Cu2MgGeTe4 (#82) by DFT-PBEsol -> formation enthalpy -0.22 eV/atom
AgInGeO4 (#82) by DFT-PBEsol -> formation enthalpy -1.22 eV/atom
In3Ga2As4Sb (#160) by optPBE-vdW -> formation enthalpy -0.19 eV/atom
Al2GaAs3 (#146) by PET-OMAD-S (machine-learned potential) -> formation enthalpy -0.38 eV/atom
Cd2Zn2S3Se (R3m) by DFT-PBEsol -> formation enthalpy -0.68 eV/atom
AuCuGa2O4 (#187) by DFT (r2SCAN) -> formation enthalpy -1.42 eV/atom
Cu8Ag (I4/mmm) by optPBE-vdW -> formation enthalpy 0.04 eV/atom
ordered Au4Sn0.5Si0.5 (#111) by WC -> formation enthalpy 0.11 eV/atom
Zr4Te3S (Pm) by DFT (r2SCAN) -> formation enthalpy -1.14 eV/atom
MgZnGeO4 (Imma) by DFT (LDA) (remark: doubtful: it includes the strain energy of another functional's geometry) -> formation enthalpy -2.33 eV/atom
CsH2P (#8) by DFT-PBEsol -> formation enthalpy -0.31 eV/atom
MgZn2S2Te (#44) by DFT-PBEsol -> formation enthalpy -0.79 eV/atom
PbCdSnTe3 (#156) by PET-OMAD-S (machine-learned potential) -> formation enthalpy -0.31 eV/atom
Sc2In3Ga3N8 (#156) by PET-MAD-S 1.6 (machine-learned potential) -> formation enthalpy -0.72 eV/atom
SrAu2Te2 (#139) by revTPSS (remark: doubtful: it includes the strain energy of another functional's geometry) -> formation enthalpy -0.52 eV/atom
Cd3HgS2Te2 (R3m) by r2SCAN+rVV10 -> formation enthalpy -0.52 eV/atom